formula & space group & system & functional & result \\
\hline
AlGe2Y5 & I4/mcm & - & r2SCAN & energy above hull 36 meV/atom; cohesive energy 4.70 eV/atom; states at Fermi level 0.49 per eV per atom; unenhanced Sommerfeld coefficient 9.36 mJ/(mol K²); density 4.90 g/cm³ \\
B2BeNa2O5 & C2/c & vanadium atom occupying a sodium lattice site, in the growth regime where the defect forms most readily & r2SCAN with HSE06 band edges & formation energy with Fermi level in mid gap 0.96 eV \\